First-principles data

[r²SCAN] Ho3Pd2Ga9 [Immm]: absorption of a small sphere in water (400 to 700 nm) = 11 μm²/μm³, absorption of a small sphere in water (700 to 1350 nm) = 3.5 μm²/μm³